Computed values

TaAl (R-3m), (11-20) surface, 8.8 Å film / EAM (force field) / E<sub>surf</sub>: 1.61 J/m^2
TiGeAs<sub>2</sub>O (P2<sub>1</sub>, No. 4) / MACE-MPA-0 (machine-learned potential) (remark: doubtful: it relaxed to a cell whose proportions differ from the given one's by over 8%) / volume: 22.8 Å³/atom